Computed values

TaFe2Rh (P4mm) by r²SCAN => theoretical bandgap 0.0 eV
CsFeSe2 (C2/c) by r2SCAN+rVV10 => theoretical bandgap 1.1 eV
YHfGe2N5 (P21/m) by r²SCAN => theoretical bandgap 1.8 eV
Ca2Mn2N3H (Cmcm) by HSE => theoretical bandgap 1.6 eV
Mg4Ni2GeO8 (I4/mmm) by r2SCAN+U => theoretical bandgap 3.8 eV
Ca3C3Se (P-6m2) by HSE => theoretical bandgap 1.9 eV
Cs2ZnPb (Cmcm), start: r²SCAN by GW (G₀W₀@r2SCAN) => theoretical bandgap 0.9 eV
ZnGe2(NH3)2(CH3)2S4 (I212121), start: r²SCAN by GW (G₀W₀@r2SCAN) => theoretical bandgap 5.5 eV
Cs3RbPb2Sn2 (Ibca) by HSE => theoretical bandgap 0.9 eV
CoPdZrO6 (P21) by r2SCAN+U => theoretical bandgap 0.0 eV
Sr2SbI (R-3m) by HSE => theoretical bandgap 1.8 eV
SrBeGe (P63/mmc) by r²SCAN => theoretical bandgap 0.0 eV
MgPo (P63mc) by HSE => theoretical bandgap 1.9 eV
InSnSiN3 (P63) by r2SCAN+rVV10 => theoretical bandgap 0.8 eV
NaCu2VO4 (I-42m) by r2SCAN+U+rVV10 => theoretical bandgap 1.6 eV
YAu2InSe5 (P-1) by r2SCAN+rVV10 => theoretical bandgap 0.4 eV
Cu2GaGe (Pmmn) by r²SCAN => theoretical bandgap 0.0 eV
WOI2 (P-1) by HSE06+D3 => theoretical bandgap 0.0 eV
VCr3B8 (R-3m) by HSE => theoretical bandgap 0.0 eV
Ta2VC2 (R-3m) by r²SCAN => theoretical bandgap 0.0 eV
CuPt3CrS5 (P1) by r2SCAN+rVV10 => theoretical bandgap 0.0 eV
Ba2Sc2Se5 (C2/c) by r²SCAN => theoretical bandgap 2.4 eV
Ga2TeSe2 (I41md) by G0W0 with spin-orbit coupling => theoretical bandgap 2.8 eV
CuFeSe2 (I-42d) by HSE => theoretical bandgap 1.4 eV